O vacancy near the amorphous HfO₂/amorphous InGaZn₄O₇ interface, 6.7 Å into the amorphous InGaZn4O7 from interface 1, at a site bonded to 2 Ga + 1 Zn, Fermi level at the VBM of amorphous InGaZn4O7, against O2 molecules / r2SCAN meta-GGA (remark: one site in one model; not converged with the cell's size; a lower structure may be missing; not checked against measurements) / E_form(q = +2) -0.20 eV
surface vacancy defect (V_W) on BCC tungsten (111), ideal cut / DFT (PBEsol) (remark: not checked against measurements; this ideal face wouldn't be stable in equilibrium) / energy of formation relative to the bulk 0.80 eV
adsorbed CCHCHC on the Mo–Si-terminated t-MoSi₂(110) surface (t = tetragonal) / RPBE//rev-vdW-DF2 (remark: the same calculation in rev-vdW-DF2 missed its lab check) / E_f (vs. CH₄(g), H₂(g)) 5.61 eV
Al(C2H5)(EtCp) adsorbed on Al/Ir-terminated IrAl(110) / optB88-vdW//rev-vdW-DF2 (remark: the same calculation in rev-vdW-DF2 missed its lab check) / energy of formation from Al(s), CH₄(g) and H₂(g) 5.17 eV
interstitial molecular O₂ in amorphous indium zinc oxide (In:Zn = 1:2), at a site beside a void where it rests at charge 0 as a triplet O2 molecule, with O bonded to In at 2.52 Å, In at 2.55 Å, and O bonded to Zn at 2.49 Å, Fermi level at the conduction band minimum, against O2 gas / HISS (remark: a learned potential made the glass; not checked against measurements, and a related check on crystals missed; without dispersion; one site in one model; includes a lasting rearrangement of the glass) / E_form, charge state -2 -0.96 eV
fluorine incorporated in place of oxygen in an amorphous oxide of In, Ga and Zn in the atomic ratio 3:1:2, at an O site originally bonded to Zn at 1.94 Å, Ga at 1.95 Å, Zn at 2.06 Å, In at 2.24 Å, Fermi level at the conduction band minimum, against ½F2 and ½O2 / DD-PBE0 (remark: a learned potential made the glass; not checked against measurements; one site in one model; may include the glass's own relaxation) / E_form, charge state +1 -0.27 eV
MoCp adsorbed on Si-terminated Mo5Si3(110) / rev-vdW-DF2 (remark: this method missed its lab check) / energy of formation from Mo(s), CH₄(g) and H₂(g) 4.21 eV
Si2 adsorbed on Al/Rh-terminated RhAl(110) / RPBE//rev-vdW-DF2 (remark: the same calculation in rev-vdW-DF2 missed its lab check; an adsorbate's atoms are at most weakly bonded to each other) / E_f (vs. SiH₄(g), H₂(g)) -0.28 eV
a-In-Ga-Zn-O (In:Ga:Zn = 5:1:6) containing an O_i defect, at a site where it rests at charge 0 as a peroxide ion, with O bonded to Ga at 1.88 Å, In at 2.37 Å, and O bonded to Zn at 2.01 Å, Zn at 2.12 Å, In at 2.36 Å, Fermi level at the conduction band minimum, against ½O2 / DD-PBE0 (remark: a learned potential made the glass; not checked against measurements, and a related check on crystals missed; a single hole may be bound too weakly; one site in one model; includes a lasting rearrangement of the glass) / E_form, charge state -1 0.02 eV
RhO(hfac) on Rh(211), hfac: hexafluoroacetylacetonate / rev-vdW-DF2 (remark: this method missed its lab check) / formation energy w.r.t. Rh(s) + H₂O(g) + CH₄(g) + HF(g) + H₂(g) 8.45 eV
Ni(cyclo[C(CHCH3)CHCHCHCH]) adsorbed on Si-terminated NiSi2(111) / r2SCAN+rVV10//rev-vdW-DF2 (remark: the same calculation in rev-vdW-DF2 missed its lab check; a bond is so stretched that an adsorbate may be little more than its pieces) / energy of formation from Ni(s), CH₄(g) and H₂(g) 6.55 eV
Mo(N(CH₃)₂)/Mo₃Si(110) (Si-terminated) / rev-vdW-DF2 (remark: this method missed its lab check) / formation energy (reference phases: Mo(s), CH₄(g), NH₃(g), H₂(g)) 1.71 eV
CHCHCHC(CH)CHC adsorbed on Ru(0001) precovered with 2.0 CN per nm², 1.02 nm² cell / RPBE//rev-vdW-DF2 (remark: the same calculation in rev-vdW-DF2 missed its lab check on clean surfaces) / E_f (vs. CH₄(g), H₂(g)) 8.87 eV / adsorption energy penalty vs. the clean surface (positive = weaker binding) 0.21 eV
H at an O vacancy site in amorphous Ga Zn oxide with Ga and Zn in the atomic ratio 2:1, mean over sites, Fermi level at the conduction band minimum, against ½O2 and ½H2 / HSE06 (relaxed in HSE06) (remark: a learned potential made the glass; not checked against measurements) / E_form, charge state +1 3.94 eV
missing O atom near the interface of an Al₂O₃ film on Si(001), 5.4 Å into the amorphous Al2O3 from interface 1, the upper (001) face of Si against Al2O3, at a site bonded to 4 Al, Fermi level at the VBM of Si, against O2 molecules / r2SCAN meta-GGA (remark: one site in one model; not checked against measurements) / E_form(q = +1) 5.91 eV / E_form(q = 0) 6.93 eV
SiF3 adsorbed on Ir(211) / rev-vdW-DF2 (remark: this method missed its lab check) / formation energy taking HF(g), SiH₄(g) and H₂(g) as reference states -5.24 eV
interstitial Cl in amorphous InGaZnO4 (cooled at 270 K/ps), at a site where it rests at charge -1 as a chloride ion, with Cl bonded to In at 2.58 Å, In at 2.71 Å, Fermi level at the conduction band minimum, against ½Cl2 / HSE06 (relaxed in HSE06) (remark: a learned potential made the glass; not checked against measurements; one site in one model) / E_form, charge state -1 -1.59 eV
Zr(CH2)(CH3)Cp2 adsorbed on Si-terminated ZrSi2(021) (axes c < a < b) / optB88-vdW//rev-vdW-DF2 (remark: the same calculation in rev-vdW-DF2 missed its lab check) / energy of formation from Zr(s), CH₄(g) and H₂(g) 9.03 eV
N_O in amorphous In-Ga oxide (In:Ga = 1:5), at an O site originally bonded to Ga at 1.87 Å, Ga at 1.94 Å, In at 2.16 Å, Fermi level at the conduction band minimum, against ½N2 and ½O2 / HSE06 (relaxed in HSE06) (remark: a learned potential made the glass; not checked against measurements, and a related check on crystals missed; one site in one model; includes a lasting rearrangement of the glass) / E_form, charge state +1 5.80 eV
F_i in a-In-Ga-O (In:Ga = 2:1), at a site where it rests at charge -1 as a fluoride ion, with F bonded to Ga at 1.87 Å, In at 2.24 Å, Fermi level at the conduction band minimum, against ½F2 / HSE06 (relaxed in HSE06) (remark: a learned potential made the glass; not checked against measurements; one site in one model) / E_form, charge state -1 -2.84 eV
intact O₂ molecule in the interstitial space of amorphous In–Ga–Zn oxide (In/Ga/Zn = 2/1/3), at a site beside a void where it rests at charge 0 as a triplet O2 molecule, with O bonded to no metal, and O bonded to Zn at 2.19 Å, Fermi level at the conduction band minimum, against O2 gas / DD-PBE0 (remark: a learned potential made the glass; not checked against measurements, and a related check on crystals missed; without dispersion; one site in one model) / E_form, charge state 0 1.35 eV / E_form, charge state -1 0.07 eV / E_form, charge state -2 -0.77 eV
SiCH2CHCH2 adsorbed on Ni-terminated δ-Ni2Si(100) (axes b < a < c) / rev-vdW-DF2 (remark: this method missed its lab check) / formation energy taking CH₄(g), SiH₄(g) and H₂(g) as reference states 1.15 eV
SiF₂I on the mixed cobalt/silicon-terminated CoSi₂ (110) surface / optB88-vdW//rev-vdW-DF2 (remark: the same calculation in rev-vdW-DF2 missed its lab check; some starts fell apart, so it may be short-lived) / formation energy relative to HF(g), SiH₄(g), HI(g) and H₂(g) -4.70 eV
Mo(NH)(CO)₄* on the Mo/N-terminated β-Mo₂N(001) surface / optB88-vdW//rev-vdW-DF2 (remark: the same calculation in rev-vdW-DF2 missed its lab check; some starts fell apart, so it may be short-lived) / formation energy w.r.t. Mo(s) + CH₄(g) + H₂O(g) + NH₃(g) + H₂(g) 3.72 eV